Simulation summary

HSE06 on r2SCAN geometries run on a-InGaZnO4 (cooling rate 270 K/ps), Ga atom (bonded to 4 O; 2.75 Å from the defect) at interstitial H (charge -1; as H on metal; nearest metals Zn at 1.7 Å, In at 1.9 Å, Zn at 2.6 Å, Ga at 2.8 Å and Ga at 3.0 Å) (remark: such values missed their lab check; a learned potential made the glass; usually not the lowest form at this charge) finished: ⁷¹Ga quadrupole coupling constant (C_Q) = 14.2 MHz
ωB97M-V//r2SCAN+rVV10 run on H2S adsorbate on clean α-quartz SiO2(0001), siloxane-terminated, molecular adsorption, coverage 0.70 nm⁻² (remark: not checked against measurements) finished: electronic adsorption energy ΔE_ads, exothermic negative = -0.19 eV
r2SCAN + transition-state theory with r2SCAN vibrations run on Si adatom on the Si-terminated (110) surface of B20 RhSi, ideal surface with the energetically preferred termination (remark: this method missed its lab check on pure metals' adatoms) finished: log10[Dd (cm²/s)] along [001] at T = 300 °C = -8.2, log10 of the surface mass-transport diffusivity δD (cm³/s) at 100 °C along [001], stoichiometric crystal = -29.6, log10 of the surface mass-transport diffusivity δD (cm³/s) at 300 °C along [001], stoichiometric crystal = -22.3, log10 of the surface mass-transport diffusivity δD (cm³/s) at 400 °C along [001], stoichiometric crystal = -20.3
DFT (r2SCAN) run on diamond cubic Si [Fd-3m], interstitial C next to interstitial H, charge 0, C1 symmetry, local vibrational mode: the 6th highest of 7 finished: harmonic frequency = 554 cm⁻¹, harmonic LVM frequency (defect carbon as ¹³C instead of ¹²C) = 551 cm⁻¹